First-principles data

Sr3BiO6 in R-3 was studied in r²SCAN, where its magnetic polarization J equals 0.067 T and its DOS spin polarization at EF equals -100 %.
Within r²SCAN, Mn2PtAu4 in C2/m is found to have a magnetic polarization J of 0.89 T and a DOS spin polarization at EF of -6 %.
Na4LiCe3Se8 in R-3m was studied in r2SCAN+rVV10, where its magnetic polarization J equals 0.028 T and its DOS spin polarization at EF equals 100 %.
Y4PdTe in Pnma was studied in r²SCAN, where its magnetic polarization J equals 0.11 T and its DOS spin polarization at EF equals -4 %.
Within r2SCAN+U, CePaMoO6 in P-31c is found to have a magnetic polarization J of 0.27 T.
EuYSi4N7 in P63mc was studied in r²SCAN, where its magnetic polarization J equals 0.53 T.
Hf6MnGe2 in P-62m was studied in r²SCAN, where its magnetic polarization J equals 0.17 T and its DOS spin polarization at EF equals 36 %.
Within r²SCAN, LiBaHg2F8 in P-1 is found to have a magnetic polarization J of 0.062 T and a DOS spin polarization at EF of -100 %.
Within r²SCAN, YPu3N4 in Cmmm is found to have a magnetic polarization J of 1.42 T and a DOS spin polarization at EF of 71 %.
Within r2SCAN+U+rVV10, Ag2PbCuBr6 in P1 is found to have a magnetic polarization J of 0.040 T and a DOS spin polarization at EF of -55 %.
LiPa2PuS4 in P2/m was studied in r²SCAN, where its magnetic polarization J equals 0.21 T and its DOS spin polarization at EF equals 70 %.
Within r2SCAN+U, Cs3Li2PuBr8 in P-3m1 is found to have a magnetic polarization J of 0.11 T.
Pu(TeO3)2 in P21/c was studied in r2SCAN+U, where its magnetic polarization J equals 0.34 T.
U3PuN4 in Cmmm was studied in r²SCAN, where its magnetic polarization J equals 0.34 T and its DOS spin polarization at EF equals -5 %.
ordered Hf0.5Zr0.5Co in Fm-3m was studied in r²SCAN, where its magnetic polarization J equals 0.35 T and its DOS spin polarization at EF equals 56 %.
Na2Sc2VO6 in C2/m was studied in r2SCAN+U, where its magnetic polarization J equals 0.087 T.